{"compound": "TiTa (100) surface", "space_group": "Cmmm, orthorhombic", "system": "9.3-Å-thick slab", "method": "EAM (force field)", "surface energy [J/m²]": 1.65}